DFT results

Formula & Symmetry & System & Method & Remark & Result \\
\hline
Cu$_{2}$Mg$_{2}$Si$_{3}$ & C2/m & - & DFT-r2SCAN & - & formation energy 0.0 eV/atom \\
K3AlF6 & Fm-3m & +2% biaxial strain in the (001) plane, other dimensions held & GW (G0W0@r2SCAN) & - & computed smallest direct gap 10.35 eV \\
Cd$_{3}$Fe$_{2}$Y$_{4}$ & P2/m & - & DFT-r2SCAN & - & volume 23 Å³/atom \\
In3GaSb4 & I212121 & - & DFT-r2SCAN & - & formation energy -0.2 eV/atom \\
Co$_{3}$Sc$_{4}$ & R$\bar{3}$m & - & SevenNet-0 (machine-learned potential) & - & formation energy -0.3 eV/atom \\
Al$_{3}$Au$_{3}$ScZr$_{2}$ & Amm2 & (001) plane strained biaxially by +2% & MACE-MPA-0 (machine-learned potential) & - & energy relative to the unstrained cell 7.590 meV/atom; mean in-plane stress, positive in tension 3.182 GPa \\
Br$_{6}$C$_{6}$ & P2$_{1}$/c & - & HSE06+D3 & - & mean distance from the Br site to its first shell of neighbours 1.870 Å \\
Cl$_{6}$InLu & C2/m & - & rev-vdW-DF2 & - & volume 27 Å³/atom \\
MgAgCl3 & R-3 & - & DFT (LDA) & doubtful: it includes the strain energy of another functional's geometry & formation energy -1.4 eV/atom \\
Ba4Mg4AsP3O2 & Amm2 & -4.5% biaxial strain in the (010) plane, other dimensions held & DFT-HSE06 & - & computed band gap 0.6 eV \\
CaGaGePd & R3m & - & DFT-r2SCAN & - & formation energy -0.6 eV/atom \\
LaMnSbO6 & P312 & at 6 GPa & PBEsol+SOC & - & largest spin moment on one atom 2.670 μB; largest orbital moment on one atom, in size 0.022 μB \\
Ag$_{2}$Se$_{2}$SiTe$_{2}$Zn & C2 & - & DFT-r2SCAN & - & computed smallest direct gap 0.704 eV \\
V2TiReS8 & Pmm2 & Pmm2 order with 0% unlike pairs & HSE06+D3(BJ) & - & net magnetic moment 0.2 μB/atom \\
HInS & Pm & +1% uniaxial deformation along [001] & rev-vdW-DF2 & - & mean electron effective mass 0.31 m_e \\
GaN$_{5}$Sc$_{2}$Y$_{2}$ & R$\bar{3}$m & - & DFT-HSE06 & - & computed band gap 1.3 eV \\
CrPtF6 & P-31c & - & MACE-MPA-0 (machine-learned potential) & - & volume 13 Å³/atom \\
MoS$_{5}$TeW$_{2}$ & P3m1 & - & HSE06+D3(BJ) & - & computed smallest direct gap 1.306 eV; hole mass (harmonic mean over directions) 0.926 m_e \\
Ge$_{4}$Nb$_{4}$TaTi & P4/m & (110) plane strained biaxially by +2.25% & DFT-r2SCAN & - & density of states within about 0.2 eV of the Fermi level 0.508 states/eV per atom; energy relative to the unstrained cell 16.47 meV/atom; mean in-plane stress, positive in tension 7.008 GPa \\
CsTlCl3 & Pm-3m & - & MACE-MPA-0 (machine-learned potential) & - & volume 35 Å³/atom \\
AuGa$_{2}$Zn & Cmcm & - & PET-MAD-S 1.6 (machine-learned potential) & - & volume 17 Å³/atom \\
CaNiSi$_{2}$ & P6$_{3}$/mmc & - & SCAN & doubtful: it includes the strain energy of another functional's geometry & energy relative to the Cmcm structure 26.46 meV/atom \\
Ca$_{2}$CuInO$_{3}$S & P4/nmm & lattice fixed to that of Sr$_{2}$CuInO$_{3}$S & M06-SX & - & onset of strong absorption (10 per μm) 3.727 eV; reflectance at 589 nm 14.73 %; refractive index at 589 nm 2.241; extinction coefficient at 589 nm 0.098; refractive index at 193 nm 2.375; extinction coefficient at 193 nm 0.756 \\
PdScSn & P$\bar{6}$2m & +1% uniaxial deformation along [0001] & AM05 & - & computed band gap 0.0 eV \\
Bi$_{2}$Ga$_{2}$S$_{5}$ & P$\bar{3}$m1 & - & DFT-HSE06 & doubtful & computed smallest direct gap 0.474 eV \\
AsGa$_{5}$P$_{2}$Sb$_{2}$ & Imm2 & - & DFT-PBEsol & - & lowest optical phonon at the zone centre (negative if imaginary) 45.48 cm⁻¹ \\
LaInHgS3 & Cmcm & -1% uniaxial strain along [100] & DFT-PBEsol & - & hole mass (harmonic mean over directions) 0.520 m_e; energy relative to the unstrained cell 0.265 meV/atom; uniaxial stress, positive in tension -0.300 GPa \\
AgCs$_{3}$K$_{2}$Sb$_{2}$ & R$\bar{3}$m & (10$\bar{1}$0) plane strained biaxially by -1.2% & GW (G0W0@r2SCAN) & - & computed band gap 2.0 eV \\
RbLiPtF6 & P-31c & - & DFT-PBEsol & doubtful & mean electron effective mass 6.19 m_e \\
As$_{2}$Ga$_{2}$In$_{3}$Sb$_{3}$ & C2 & - & DFT-r2SCAN & - & mean distance from the As site to its 4 nearest neighbours 2.610 Å \\
FeMnNi$_{5}$Pt & Amm2 & +2% uniaxial deformation along [100] & DFT-HSE06 & - & computed band gap 0.0 eV \\
Ir2Pd2CoNi3Si4 & Fmm2 & C2 order & DFT-PBEsol & - & density of states within about 0.4 eV of the Fermi level 0.538 states/eV per atom; energy relative to the Fmm2 order -0.329 meV/atom \\